First-principles data

Task: estimate the r2SCAN result for Mg4CuAg2 (space group R-3m).
Answer: resistivity from phonons at 300 K (in the basal plane) 5.753 μΩ cm, resistivity from phonons at 300 K (along c) 9.731 μΩ cm, electron-phonon coupling constant λ 0.244 and electrons' mean free path at 300 K 20.93 nm

Q: What does LDA give for MnRhPtAl (space group F4̄3m, #216) (fixed MnCoPtAl cell)?
A: The density of states within about 0.2 eV of the Fermi level is 0.503 states/eV per atom, the mean Fermi velocity is 4.114 10⁵ m/s, the spin polarisation near the Fermi level is -28.07 % and the largest spin moment on one atom is 3.560 μB.

Task: estimate the MS1 result for RuRhAl₂ (space group Fm3̄m, #225).
Answer: calculated band gap 0.00 eV

Q: What does PET-OMAD-S (machine-learned potential) give for In₂Al₂NP₃ (space group Amm2, #38)?
A: The formation energy is -0.34 eV/atom.

Task: estimate the v2-sregTM result for MoRu₃Si₂ (space group P4/mmm, #123).
Answer: density of states within about 0.2 eV of the Fermi level 0.379 states/eV per atom

Task: estimate the PET-OMat-S (machine-learned potential) result for SrLaIr₄ (space group F4̄3m, #216).
Answer: longitudinal speed of sound in a polycrystal 3.946 km/s, transverse speed of sound in a polycrystal 1.915 km/s and elastic Debye temperature 238.6 K

Task: estimate the r2SCAN result for Ni3ZnC (space group Pm-3m) (+1.6% biaxial strain in the (001) plane, other dimensions held).
Answer: calculated band gap 0.00 eV

Q: What does HSE06 give for SnSiO4 (space group P2221)?
A: The lattice constant a is 5.312 Å, the lattice constant b is 8.221 Å, the lattice constant c is 5.058 Å, the density is 3.170 g/cm³ and the mean distance to the nearest neighbour is 1.721 Å.

Task: estimate the r2SCAN+rVV10 result for CrCo2Al (space group I4/mmm).
Answer: volume 11.3 Å³/atom

Q: What does AK13 give for LiTaO₂ (space group P6₃/mmc, #194)?
A: The mean electronic relative permittivity is 7.327 and the long-wavelength refractive index (mean over directions) is 2.707.

Task: estimate the MACE-MPA-0 (machine-learned potential) result for SnGe₇Si₄ (space group P1, #1) (+1.6% isotropic strain within the (001) plane).
Answer: energy relative to the unstrained cell 5.270 meV/atom and mean in-plane stress, positive in tension 2.220 GPa

Q: What does PBEsol give for Zn2SiS4 (space group Fd-3m)?
A: The hole mass (harmonic mean over directions) is 0.496 m_e, the shear modulus (Hill average) is 36.76 GPa, the Young's modulus (Hill average) is 97.64 GPa, the elastic constant C11 is 125.0 GPa, the elastic constant C12 is 79.48 GPa and the elastic constant C44 is 50.72 GPa.